{"formula": "Cd₄Sn₅GeO₁₆", "sg": "P1̄", "case": "neutral germanium interstitial (Geᵢ), 26 atoms/cell", "xc": "hybrid DFT (HSE06)", "calculated largest spacing between adjacent energy levels near the Fermi level [eV]": 1.544, "calculated E_gap (HOMO-LUMO) [eV]": 1.544}
{"formula": "TiMnGaC", "sg": "P6̄m2", "case": "neutral carbon-site vacancy (V_C), relative to the pure elements, supercell of 32 atoms", "xc": "hybrid DFT (HSE06)", "remark": "doubtful: it includes the strain energy of another functional's geometry", "E_form [eV]": 0.89}